Calculated properties

formula; space group; system; method; remark; result
the aqueous half-reaction [RuO2F3(H2O)]⁻ + 2 H⁺ + 2 e⁻ ⇌ [RuF3(OH)2(H2O)]⁻; -; -; r2SCAN-D4/SMD//B3LYP-D4 with 12 explicit outer waters; the method's mean absolute error on like measurements is 0.30 V; standard reduction potential vs SHE 0.98 V
WSSe monolayer stacked on a MoSe2 monolayer in the AbA BaB configuration with its S-W-Se planes running upward; -; stacking listed bottom to top, anions in uppercase, layers strained to a common in-plane lattice constant; HSE06-D3(BJ) on r2SCAN+rVV10 geometries; not checked against measurements; electrostatic potential step (vacuum above minus below) 715.8 mV
low-cristobalite SiO2(101) (single-silanol coverage: 4.9 nm⁻²); -; band of the O-H stretch of weakly hydrogen-bonded OH bonded to Si (one mode per cell) at the reacting site before the step O-H* + SiH2I2 → O-SiH2I* + HI, 1.6 nm² per periodic cell; r2SCAN+rVV10; -; "mean length of the stretching bonds 0.968 Å; Cartesian force constant between the bond's two atoms (along the bond) 47.1 eV/Å²; hydrogen-bond length from H to O 2.30 Å"
wurtzite-type AlN with magnesium substituted on 25% and hafnium on 25% of the cation sites; -; zero external stress, single Al24Mg12Hf12N48 SQS cell, lowest-lying free (unconstrained) switching path found, 48-f.u. cell; DFT (r2SCAN); not checked against measurements; switching barrier 38.9 meV per formula unit
B2 ScAl; Pm-3m; r2SCAN structure; LAK + Boltzmann transport with a constant mean free path; the same calculation in r2SCAN missed its lab check; "apparent carrier density from the size of the mean Hall coefficient at 295 K 10.5 ×10²² cm⁻³; Hall mobility at 295 K per nm of mean free path 0.295 cm²/(V s)"
the aqueous cleavage of the Si-O bond of Si(OSiH3)(CH3)2-OSiH3 (a cluster model of a low-k organosilicate) by HF with H3O⁺; -; 3 further explicit waters, etchant at 1 mol/L, its parts already together, direct path with no adduct; ωB97M-V/C-PCM//B3LYP-D4; this method missed its lab check; "Gibbs energy barrier at 25 °C (largest rise from the reactants or any minimum reached first) 87.6 kJ/mol; log10 of the Eyring rate per bond in s⁻¹ (25 °C, 1 mol/L of preassociated etchant) -2.5"
the gas-phase silylation ScCp2Cl + SiH4 → Sc(SiH3)Cp2 + HCl; -; -; transition-state theory with Eckart tunneling on PW6B95-D3(BJ)//ωB97X-D3(BJ); not checked against measurements; "log10 of the rate constant in cm³ molecule⁻¹ s⁻¹ (100 °C, high-pressure limit) -36.6; log10 of the rate constant in cm³ molecule⁻¹ s⁻¹ (200 °C, high-pressure limit) -30.9; log10 of the rate constant in cm³ molecule⁻¹ s⁻¹ (300 °C, high-pressure limit) -27.5; log10 of the rate constant in cm³ molecule⁻¹ s⁻¹ (400 °C, high-pressure limit) -25.2"
Au2GaMg; P63/mmc, #194; -; PBEsol + Boltzmann transport; the same calculation in r2SCAN missed its lab check; "phonon-limited resistivity at 673 K (along a) 14.8 μΩ cm; phonon-limited resistivity at 673 K (along c) 44.1 μΩ cm; phonon-limited resistivity at 673 K (averaged over directions) 19.1 μΩ cm"
hydroxylated α-Al2O3(0001), with 15.3 bridging OH per nm²; -; "band of the bend of OH bonded to two Al (the 3rd highest in wavenumber of 3 such; 2 modes per cell) at the reacting site before the step O-H* + MoF6 → O-MoF5* + HF, 1.4 nm² cell"; DFT-PBEsol; "not checked against measurements; less sure, as it couples to atoms that were held; rough, from few k-points"; infrared intensity (per cell, summed over both in-plane directions) 1200 km/mol
oxygen interstitial (O_i) in a-In-Ga-Zn-O with In:Ga:Zn = 1:1:4; -; at a site where it rests at charge 0 as a peroxide ion, with O bonded to Zn at 2.09 Å, Zn at 2.48 Å, In at 2.58 Å, and O bonded to Zn at 2.07 Å, In at 2.20 Å, In at 2.23 Å, Fermi level at the conduction band minimum, against ½O2; HISS; "a learned potential made the glass; not checked against measurements, and a related check on crystals missed; one site in one model"; "formation energy (charge 0) 1.19 eV; formation energy (charge -2) -1.64 eV"
reaction Mo((CH3)3CN)(NH)* → Mo((CH3)3CN)* + NH* on Mo/N-terminated β-Mo2N(001); -; -; r2SCAN+rVV10//rev-vdW-DF2; "this method puts whole depositions too far uphill; the program warned about an electronic state"; reaction energy (each species adsorbed separately) 1.09 eV
the reaction MoBr4(g) → Mo(s) + 2 Br2(g); -; -; optB88-vdW//rev-vdW-DF2; this method missed its lab check, putting depositions too far uphill; "electronic reaction energy 2.81 eV; reaction free energy with each gas at 1 bar (200 °C) 2.33 eV; reaction free energy with each gas at 1 bar (300 °C) 2.23 eV; reaction free energy with each gas at 1 bar (400 °C) 2.14 eV"
gaseous ReF3; -; name: rhenium trifluoride; ωB97X-D3(BJ); -; zero-point energy 0.168 eV
gaseous BFBr2; -; name: dibromofluoroborane; ωB97X-D3(BJ); -; zero-point energy 0.223 eV
zincblende AlN with 41.7% Er cation substitution; -; fully relaxed, single Al28Er20N48 SQS; r2SCAN+rVV10; -; "effective coordination number of Al 4.0; mean bond length of Al 1.926 Å; effective coordination number of Er 4.0; mean bond length of Er 2.213 Å; effective coordination number of N 3.4; mean bond length of N 1.990 Å"
Si–N bond cleavage by aqueous HF2⁻ in the silicon nitride cluster model Si(NH2)F2-N(SiH3)2; -; associative pathway, 3 additional explicit waters, etchant concentration 1 mol/L; ωB97M-V/SMD//B3LYP-D4; this method missed its lab check; "electronic energy of the reactant complex relative to the separated reactants -28.5 kJ/mol; electronic energy of the first transition state relative to the separated reactants (Si-F forms) -29.4 kJ/mol; electronic energy of the first intermediate relative to the separated reactants (adduct) -79.6 kJ/mol; electronic energy of the second transition state relative to the separated reactants (2 H transfers) -64.2 kJ/mol; electronic energy of the second intermediate relative to the separated reactants (adduct) -107.8 kJ/mol; electronic energy of the third transition state relative to the separated reactants (Si-O forms) -84.1 kJ/mol"
β-Si3N4; P63/m; As on Si's site, net spin 1 μB at charge -4 and 0 μB at charge -5; DFT (r2SCAN); "it has rearranged away from the named sites; one charge is never the lowest (negative U); an unsure charge correction; the carrier changes its orbital on the way; such barriers missed their lab check, and real ones can be far lower"; "classical capture barrier from the configuration-coordinate curves (electron capture at charge -4) 0.22 eV; Marcus capture barrier (electron capture at charge -4) 0.18 eV"
the aqueous reaction H2O2 + Sc(OH)2(NHSc(OH)2(H2O))(H2O) → Sc(OH)2(OOH)(H2O) + Sc(OH)2(NH2)(H2O); -; undissociated molecules at 1 mol/L in pure water, no explicit solvent; ωB97M-V/SMD//B3LYP-D4; checked against only a few measurements; "Gibbs energy of reaction at 25 °C -61.2 kJ/mol; electronic energy of reaction -57.2 kJ/mol"
amorphous 2:1:3 indium-gallium-zinc oxide; -; "In atom (with a share of the trapped electrons; neighbours O at 2.05, 2.27, 2.29 and 2.58 Å; nearest metal Zn at 2.59 Å; 4.78 Å from the defect) at an O vacancy holding one H (charge -1; as H on metal; the missing O was bonded to 2 In and 2 Zn; nearest metals Zn at 1.9 Å, In at 1.9 Å, Zn at 2.3 Å, In at 2.6 Å and Zn at 3.7 Å)"; LAK on r2SCAN geometries; "such values missed their lab check, which had only other elements; a learned potential made the glass; it may ionize in a larger cell; metals trap two of the electrons, and in HSE06 such forms are almost never as stable as charge +1"; "quadrupole coupling C_Q of ¹¹⁵In -505 MHz; field-gradient asymmetry η 0.43"
Si5H12 on clean Cu(111); -; associative (non-dissociative) adsorption at 1.14 nm⁻²; rev-vdW-DF2; "partly dissociated, with a bond stretched by over 18%; at best metastable, as a reacted form is lower in r2SCAN+rVV10"; shortest bond from adsorbate Si to surface Cu 2.32 Å
gas-phase dissociative ionization e⁻ + GeMe2F2 → GeMe2F + F⁺ + 2 e⁻; -; -; r2SCAN-D4//ωB97X-D3(BJ); not checked against measurements; thermochemical threshold energy at 0 K 23.17 eV
amorphous indium zinc oxide with an atomic In:Zn ratio of 5:1; -; "O atom (bonded to 3 In and 1 Zn; 3.81 Å from the defect) at interstitial H (charge +1; as a hydroxyl; nearest metals In at 2.4 Å, In at 2.5 Å, In at 2.6 Å, In at 2.8 Å and In at 3.3 Å)"; DFT (r2SCAN); "not checked against measurements; a learned potential made the glass; without the cell's charged background, about 0.2 eV higher per unit of positive charge; with the core hole its sign may differ"; "initial-state O 1s binding-energy shift (relative to its element's mean in the defect-free film) -0.15 eV; initial-state O 1s binding-energy shift (relative to the same atom without the defect) 0.05 eV"
wurtzite AlN; -; nitrogen-site carbon next to aluminum-site germanium, charge state 0; DFT (r2SCAN); such values missed their lab check; "initial-state N 1s binding-energy shift from the perfect crystal (mean over 3 atoms 2.4 Å from the defect's centre) 0.66 eV; initial-state N 1s binding-energy shift from the perfect crystal (one atom 3.0 Å from the defect's centre) -0.08 eV; initial-state N 1s binding-energy shift from the perfect crystal (mean over 2 atoms 3.3 Å from the defect's centre) -0.11 eV; initial-state N 1s binding-energy shift from the perfect crystal (one atom 3.7 Å from the defect's centre) -0.16 eV"
first intermediate in the aqueous cleavage of the Si-N bond of Si(NH2)2-NH in the ring Si(NH2)2NH(SiH2NH) (a cluster model of silicon nitride) by H3PO4; -; "3 further explicit waters, etchant at 1 mol/L, associative path; at this point: adduct"; ωB97M-V/SMD//B3LYP-D4; -; "Si-N Wiberg bond order (bond to the leaving group) 0.59; intrinsic atomic orbital charge on the central Si 1.72 e; intrinsic atomic orbital charge on the leaving N -1.16 e; Si-O Wiberg bond order (new bond) 0.58"